Task: estimate the DFT-HSE06 result for the (100) surface of AgZn2GaO4 [I-42m] (4.8 Å film).
Answer: surface formation energy 1.2 J/m²

Q: What does WC give for the (11-20) facet of ScSb [#194] (slab thickness = 6.1 Å) (remark: doubtful: it includes the strain energy of another functional's geometry)?
A: The surface formation energy is 1.3 J/m².